Computed values

Q: What does r2SCAN+rVV10 give for ferroelectric orthorhombic ZrO2(110) with a NbSe2(0001) overlayer?
A: The shortest nearest-neighbor distance across the interface is 2.76 Å and the interface dipole barrier is 0.242 eV.

Q: What does r2SCAN+rVV10 give for Sc2O2S(0001) with a Ni3Sn4(20-1) overlayer?
A: The shortest nearest-neighbor distance across the interface is 2.13 Å and the interface dipole barrier is 0.699 eV.

Task: estimate the r2SCAN+rVV10 result for ZnF2(110) with a ZrPtGe(001) overlayer.
Answer: shortest nearest-neighbor distance across the interface 2.22 Å and interface dipole barrier -0.554 eV

Task: estimate the r2SCAN+rVV10 result for cubic ZrO2(110) with a Pt2Ge(10-10) overlayer.
Answer: shortest nearest-neighbor distance across the interface 2.13 Å and interface dipole barrier 1.08 eV

Q: What does r2SCAN+rVV10 give for K3As(0001) with a Ta2C(01-11) overlayer?
A: The shortest nearest-neighbor distance across the interface is 2.56 Å and the interface dipole barrier is 2.89 eV.

Task: estimate the r2SCAN+rVV10 result for PbZrO3(001) with a MoC(10-10) overlayer.
Answer: shortest nearest-neighbor distance across the interface 1.37 Å and interface dipole barrier 1.48 eV

Task: estimate the r2SCAN+rVV10 result for Pm-3m ScPt(110) on Pnma NdGaO3(001).
Answer: shortest nearest-neighbor distance across the interface 1.99 Å and interface dipole barrier -0.266 eV

Q: What does r2SCAN+rVV10 give for Cu2ZnSnSe4(100) with a Zr(0001) overlayer?
A: The shortest nearest-neighbor distance across the interface is 2.62 Å and the interface dipole barrier is -0.588 eV.